DFT results

At the PBE+D3(BJ) level, ordered SnS₁.₅Se₀.₅ (No. 156) (under biaxial strain of -3.6% in the (0001) plane, other dimensions fixed) (remark: doubtful: the gap is so narrow that the bands may be inverted) shows a hole mass (harmonic mean over directions) of 0.452 m_e.
According to GGA-PBEsol, GeMg₂O₆Sn (No. 146) has a calculated band gap of 2.59 eV.
At the r²SCAN level, cubic Laves phase yttrium dialuminide (pressure: 1 GPa) shows a volume of 19.9 Å³ per atom.
According to PET-MAD-S 1.6 (machine-learned potential), ordered Mg₀.₅Zn₀.₅O (No. 31) has a volume of 11.8 Å³ per atom.
According to GGA-PBE, SnC (tin monocarbide) (No. 186) has an elastic constant C33 of 274.6 GPa and an elastic constant C44 of 73.80 GPa.
At the GGA-PBEsol level, TaN (P63mc) shows an elastic constant C33 of 559.4 GPa, an elastic constant C44 of 51.49 GPa, a Poisson's ratio (Hill average) of 0.378, a longitudinal speed of sound in a polycrystal of 5.336 km/s, a transverse speed of sound in a polycrystal of 2.361 km/s and an elastic Debye temperature of 339.1 K.
As measured, unstrained NiS (NiAs type, P63/mmc) has a density of 5.5 g/cm³. As measured, unstrained NiS (α, NiAs type, P63/mmc) has a = 3.439, c = 5.351 Å (298 K). At the GGA-PBEsol level, α-nickel monosulfide ((0001) biaxial strain, ε = +1.2%) shows a lattice constant a of 3.446 Å, a lattice constant c of 5.020 Å, a density of 5.836 g/cm³, a mean distance to the nearest neighbour of 2.353 Å, a shortest distance from Ni to its first shell of neighbours of 2.353 Å and a longest distance from Ni to its first shell of neighbours of 2.510 Å.
At the GGA-PBE level, GaAlN2 (P3m1) (P3m1 order with 12% unlike pairs) shows a formation energy of -0.93 eV per atom.
At the WC level, MoP₃SbW (No. 8) (at the lattice parameters of WMoP₃As) shows a density of states within about 0.2 eV of the Fermi level of 0.180 states/eV per atom.
According to GGA-PBE, β-Mn2V2O7 (C2/m) (-1.5% uniaxial strain along [100]) has a magnetic moment of 0.91 μB per atom.
At the r²SCAN level, CSiTa₂ (No. 123) shows a density of states within about 0.2 eV of the Fermi level of 0.427 states/eV per atom, a mean Fermi velocity of 7.248 10⁵ m/s, a shear modulus (Hill average) of 128.1 GPa, a Young's modulus (Hill average) of 322.5 GPa, an elastic constant C11 of 389.4 GPa and an elastic constant C12 of 196.1 GPa.
According to GFN1-xTB (tight binding), Sn3Ge3Si4 (Imm2) (+0.75% biaxial strain in the (001) plane) has an energy relative to the unstrained cell of 0.756 meV/atom and a mean in-plane stress, positive in tension of 0.660 GPa.
According to PBEsol+SOC, Mo3Os (Pm-3n) (on the lattice of Nb3Os) has a density of states within about 0.2 eV of the Fermi level of 1.228 states/eV per atom.
According to PET-OMat-S (machine-learned potential), Hf₄Si₆Ta₅Zr (No. 143) (under biaxial strain of +3.6% in the (0001) plane, other dimensions fixed) has an energy relative to the unstrained cell of 51.29 meV/atom and a mean in-plane stress, positive in tension of 11.98 GPa.
At the SevenNet-l3i5 (machine-learned potential) level, LiInO2 (P4/mmm) (remark: without LO-TO splitting) shows a highest zone-center phonon of 665 cm⁻¹.
At the WC level, Fe₄MnV (No. 187) (under biaxial strain of +3% in the (0001) plane, other dimensions fixed) (remark: doubtful) shows a largest spin moment on one atom of 3.263 μB.